First-principles data

Compound  Case  Theory  Remark  Result
V_O + 2H defect close to the orthorhombic Hf₀.₅Zr₀.₅O₂(100)/amorphous SiO₂ interface  5.7 Å into the amorphous SiO2 from interface 1  TASK  one site in one model; a metastable level in HSE06; the same calculation in HSE06 missed its lab check  Fermi energy, from the orthorhombic Hf₀.₅Zr₀.₅O₂ VBM, at which charge states +1 and 0 are equally stable 0.10 eV
interstitial-type H defect near the interface of an orthorhombic Hf₀.₅Zr₀.₅O₂(100) layer on non-crystalline Al₂O₃  5.4 Å into the amorphous Al2O3 from interface 2, bonded to 1 O at charge +1, bonded to 2 Al at charge -1  hybrid DFT (HSE06)  one site in one model; its depth differs with its charge; this method missed its lab check  Fermi energy, from the orthorhombic Hf₀.₅Zr₀.₅O₂ VBM, at which charge states +1 and -1 are equally stable 3.95 eV; (+1/-1) transition level below the conduction band minimum of orthorhombic Hf₀.₅Zr₀.₅O₂ 1.61 eV; Et − Ev (+1/-1), a-Al₂O₃ 3.67 eV; EC − Et (+1/-1, a-Al₂O₃) 1.76 eV